Calculated properties

compound & system & method & distance from B to the nearest Ta [Å] \\
\hline
B_Ta in ε-TaN(10-11) (N termination, site depth 0.6 Å) & B relaxes off the site & rev-vdW-DF2 & 2.31 \\